We ran r²SCAN+SOC on the (010) facet of imiterite Ag2HgS2 (slab thickness = 15.7 Å) and found that its E_vac − E_VBM is 5.64 eV.
When a sheet of InSiS3 (space group P-31m) (1 layer) is calculated with r²SCAN+D3(BJ), the cleavage energy is 0.28 J/m².
We ran HSEsol on the (001) facet of Ruddlesden-Popper O4Sr2Ti (space group I4/mmm) (slab thickness = 6.3 Å) and found that its conduction band minimum below the vacuum level is 1.61 eV.
We ran r2SCAN on the (10-10) facet of trigonal Ca2SrTe3 (space group P-3m1) (slab thickness = 11.8 Å) and found that its conduction band minimum below the vacuum level is 2.78 eV.
We ran HSE06 on the (010) facet of monoclinic Al5CoCu4 (space group C2/m) (slab thickness = 6.0 Å) (remark: doubtful: it includes the strain energy of another functional's geometry) and found that its surface energy per unit area is 1.57 J/m².
We ran TASK on the (100) surface of AuInTe2 (space group P21) (20.5 Å film) and found that its E_vac − E_VBM is 5.21 eV.
When tetragonal AlCFeNi2 (space group P4/mmm) is calculated with PBEsol, the C13 is 103.6 GPa, the C33 is 414.3 GPa, the C44 is 75.69 GPa, the maximum local spin moment is 0.744 μ_B, the Poisson's ratio (Voigt–Reuss–Hill average) is 0.305 and the longitudinal sound speed in the polycrystalline material is 7.096 km s⁻¹.
When a neutral Ti-on-Al antisite (next to 4 Al, 4 Nb and 4 Ti) in orthorhombic Al4NbRuTi2 (space group Pmmm) (32 atoms per supercell, pure elements as reference) is calculated with PBEsol, the formation enthalpy is 0.56 eV.
When Ge5Si (space group P-62m) is calculated with HSE06, the calculated energy band gap is 0.59 eV.
We ran HSE12s on the (100) facet of monoclinic Au8In (space group C2/m) (slab thickness = 4.3 Å) (remark: doubtful: it includes the strain energy of another functional's geometry) and found that its surface energy per unit area is 0.95 J/m².
When the (100) facet of orthorhombic Co3Ga2Ge2 (space group Immm) (slab thickness = 7.8 Å) is calculated with optB88-vdW, the density of states N(E) averaged over approximately EF ± 0.2 eV is 0.776 states/eV per atom.
When the neutral Mo vacancy in tetragonal MoTa3 (space group P4/nmm) (Ta-rich environment, 32 atoms per supercell) is calculated with mBEEF (remark: doubtful: it includes the strain energy of another functional's geometry), the formation enthalpy is 2.83 eV.
When Hg substituting for Cd in trigonal CdNa2STe (space group P3m1) (sublattice concentration 1/9) is calculated with PET-OMAD-S (machine-learned potential), the substitutional energy is 0.58 eV.
We ran HSE06+D3(BJ) on Bi substituting for Te (6-fold site) in rhombohedral O9Te4 (space group R-3) (sublattice concentration 1/8) and found that its calculated widest gap in the density of states around EF is 2.180 eV and its calculated ε(lowest unoccupied) − ε(highest occupied) is 0.000 eV.
We ran r2SCAN on S substituting for Te (site 2 of 4) in monoclinic CdSe3Te4Zn6 (space group Cm) (sublattice concentration 1/12) and found that its a is 7.290 angstrom, its b lattice parameter is 4.209 angstrom, its length of lattice vector c is 24.23 angstrom, its mean distance between the dopant and its 4 nearest neighbours is 2.476 angstrom and its ΔV_atom/V_atom is -1.671 %.
We ran MGGAC on Ag substituting for Lu in zircon-type LuVO4 (space group I41/amd) (1 in 6) and found that its total spin magnetic moment of the cell is 2.031 μ_B and its maximum local spin moment is 0.667 μ_B.
When Te substituting for Se (site 2 of 2) in monoclinic IrLa4SSe2 (space group P2/m) (sublattice concentration 1/8) is calculated with PBEsol, the density of states N(E) averaged over approximately EF ± 0.4 eV is 0.693 states/eV per atom.
We ran r2SCAN on the neutral Ga vacancy in tetragonal AuGaZr4 (space group P4/mcc) (simulation box of 24 atoms) and found that its average outward movement of the atoms coordinating the defect site is 0.008 angstrom and its largest displacement of a host atom is 0.061 angstrom.
We ran r2SCAN on I substituting for Te in monoclinic BrCoTe (space group Cm) (sublattice concentration 1/12) and found that its total spin magnetic moment of the cell is 5 μ_B and its maximum local spin moment is 2.239 μ_B.
When orthorhombic MgS4Ta2 (space group Pnnm) is calculated with SOGGA, the volume is 17.3 Å^3/atom.
When Ni7Si3 (space group C2/m) is calculated with PET-OMat-S (machine-learned potential), the ΔHf is -0.49 eV per atom.
When In substituting for Al (site 1 of 4) in rhombohedral AgAl7 (space group R-3m) (sublattice concentration 1/28) is calculated with LDA, the density of states N(E) averaged over approximately EF ± 0.4 eV is 0.357 states/eV per atom.
When As substituting for Sb in InAlPSb (space group P2221) (25% As) is calculated with HSE06, the a is 5.961 angstrom, the b lattice parameter is 5.962 angstrom, the length of lattice vector c is 5.946 angstrom, the mean distance between the dopant and its 4 nearest neighbours is 2.580 angstrom and the ΔV_atom/V_atom is -2.779 %.
We ran LDA on the (100) surface of LaCu2P2 (space group I4/mmm) (7.7 Å film) (remark: doubtful: it includes the strain energy of another functional's geometry) and found that its surface energy per unit area is 1.32 J/m².